| formula | space group | case | observed | functional | result |
|---|---|---|---|---|---|
| Al2F12Sn3 | R3c | - | - | r2SCAN meta-GGA | ρ 4.12 g cm⁻³; formation energy ΔE_cp relative to the most competing phases 126 meV/atom; atomization energy per atom 4.59 eV per atom |
| CdSiP2 (cadmium silicon diphosphide) | I-42d | ISPIN = 1 | CdSiP2 (I-42d): density = 3.97 g/cm³ (298 K, pycnometry) | r2SCAN meta-GGA | ρ 3.96 g cm⁻³; atomization energy per atom 3.42 eV per atom |
| WO3 (tungstia) | Pbcn | - | density = 7.16 g/cm³ (orthorhombic, 298 K) | r2SCAN+U | ρ 7.14 g cm⁻³; formation energy ΔE_cp relative to the most competing phases -57 meV/atom |
| half-Heusler CoSbTa | - | - | - | r2SCAN meta-GGA | ρ 11.53 g cm⁻³; formation energy ΔE_cp relative to the most competing phases 214 meV/atom; atomization energy per atom 5.16 eV per atom; electronic density of states at the Fermi level N(E_F) 0.95 per eV per atom |
| ordered GaSb0.5As0.5 | Pmn21 | - | - | r2SCAN+rVV10 | ρ 5.50 g cm⁻³; formation energy ΔE_cp relative to the most competing phases 42 meV/atom; atomization energy per atom 3.26 eV per atom |
| Cs2ZnSnTe4 | C2/c | - | - | r2SCAN+rVV10 | ρ 4.89 g cm⁻³; formation energy ΔE_cp relative to the most competing phases -10 meV/atom; atomization energy per atom 2.90 eV per atom |
| LaSSbY | R3m | - | - | r2SCAN meta-GGA | ρ 5.72 g cm⁻³; formation energy ΔE_cp relative to the most competing phases 61 meV/atom; atomization energy per atom 5.24 eV per atom; electronic density of states at the Fermi level N(E_F) 0.43 per eV per atom |
| CoFeSi2 | P21 | - | - | r2SCAN meta-GGA | ρ 6.63 g cm⁻³; formation energy ΔE_cp relative to the most competing phases -12 meV/atom; atomization energy per atom 5.08 eV per atom; electronic density of states at the Fermi level N(E_F) 0.14 per eV per atom |
| Be3CoNi2 | P-3m1 | - | - | r2SCAN+rVV10 | ρ 6.61 g cm⁻³; formation energy ΔE_cp relative to the most competing phases 0 meV/atom; atomization energy per atom 4.81 eV per atom; electronic density of states at the Fermi level N(E_F) 0.25 per eV per atom |
| BaC18H | P-6 | - | - | r2SCAN meta-GGA | ρ 2.94 g cm⁻³; atomization energy per atom 7.15 eV per atom; electronic density of states at the Fermi level N(E_F) 0.109 per eV per atom |
| Ag2O2Zn | P21/c | - | - | r2SCAN meta-GGA | ρ 6.97 g cm⁻³; formation energy ΔE_cp relative to the most competing phases 64 meV/atom; atomization energy per atom 3.26 eV per atom |
| CdGe2I6 | R-3 | - | - | r2SCAN+rVV10 | ρ 5.27 g cm⁻³; formation energy ΔE_cp relative to the most competing phases 5 meV/atom; atomization energy per atom 2.46 eV per atom |
| Bi2SSe2 | Pnma | - | - | r2SCAN meta-GGA | ρ 7.19 g cm⁻³; formation energy ΔE_cp relative to the most competing phases 16 meV/atom; atomization energy per atom 2.93 eV per atom |
| KAuO2 (potassium aurate(III)) | Pmmm | - | density = 7.06 g/cm³ (X-ray powder diffraction) | r2SCAN meta-GGA | ρ 7.01 g cm⁻³; formation energy ΔE_cp relative to the most competing phases 6 meV/atom; atomization energy per atom 3.40 eV per atom |
| BaO | P4/nmm | - | BaO (cubic, Fm-3m): density = 5.992 g/cm³ (single crystal, 298 K); BaO (rock salt, Fm-3m): cohesive energy = 235 kcal/mol, or 5.095 eV per atom | r2SCAN meta-GGA | ρ 6.21 g cm⁻³; formation energy ΔE_cp relative to the most competing phases 110 meV/atom; atomization energy per atom 5.09 eV per atom |
| monoclinic gallium monotelluride | C2/m | - | density = 5.44 g/cm³ (monoclinic) | r2SCAN+rVV10 | ρ 5.38 g cm⁻³; formation energy ΔE_cp relative to the most competing phases -87 meV/atom; atomization energy per atom 3.18 eV per atom |
| BiO6Sb3 | P21 | - | - | r2SCAN+rVV10 | ρ 6.73 g cm⁻³; formation energy ΔE_cp relative to the most competing phases 17 meV/atom; atomization energy per atom 4.23 eV per atom |
| MgO5Si2 | P-1 | - | - | r2SCAN meta-GGA | ρ 2.43 g cm⁻³; formation energy ΔE_cp relative to the most competing phases 45 meV/atom; atomization energy per atom 6.16 eV per atom |
| NaSSbSe | Cc | - | - | r2SCAN+rVV10 | ρ 4.05 g cm⁻³; atomization energy per atom 3.18 eV per atom |
| K3As7 | Cmc21 | - | - | r2SCAN meta-GGA | ρ 3.09 g cm⁻³; formation energy ΔE_cp relative to the most competing phases 59 meV/atom; atomization energy per atom 2.67 eV per atom |
| Bi2FeInO6 | R3 | - | - | r2SCAN+U | ρ 8.39 g cm⁻³ |
| InLiSb4 | F222 | - | - | r2SCAN+rVV10 | ρ 5.49 g cm⁻³; formation energy ΔE_cp relative to the most competing phases 43 meV/atom; atomization energy per atom 2.76 eV per atom |
| H3LiYb | Pnma | - | - | r2SCAN meta-GGA | ρ 6.10 g cm⁻³; atomization energy per atom 2.69 eV per atom |
| Be4Li | I4/m | - | - | r2SCAN meta-GGA | ρ 1.53 g cm⁻³; formation energy ΔE_cp relative to the most competing phases 95 meV/atom; atomization energy per atom 3.26 eV per atom; electronic density of states at the Fermi level N(E_F) 0.20 per eV per atom |